Formula; Case; Functional; Remark; Cl 2p3/2 binding energy minus that of Cl bonded to Si in gaseous Si2Cl6 [eV]
hydroxylated monoclinic HfO2(-111), with 2.3 terminal OH, 2.3 bridging OH and 2.3 H2O per nm²; "Cl atom (in Cl4Si2; bonded to Si; one of 4 alike) of reacted Si2Cl6 (split into Cl4Si2 (on O) and 2 × Cl (on Hf)), coverage 0.76 per nm²"; HSE06 ΔSCF on r2SCAN+rVV10 geometries; "not checked against measurements; other products may be lower"; -1.95